Crystal; Space group; System; Functional; Remark; a_iso(²⁷Al) [MHz]; ²⁷Al anisotropic hyperfine constant b (A∥ = a + 2b) [MHz]
θ-Al2O3; C2/m; vacancy of Al, charge -1, spin 1, on the Al site with 4 O at a mean 1.77 Å, about C2h symmetry, nucleus: Al with 6 O at 1.89 to 1.96 Å, part of the defect, 3.61 Å from the atom with the most spin; DFT-HSE06; the isotropic part lacks core polarization; -0.57; 0.41
wurtzite AlN; P63mc; C on N's site next to a vacancy of N, charge +1, spin 1/2, about Cs symmetry, nucleus: Al with 3 N at 1.90 to 1.92 Å and 1 C at 1.99 Å, 5.98 Å from the atom with the most spin; PBEsol on HSE06 geometries; the isotropic part lacks core polarization; 29.9; 4.08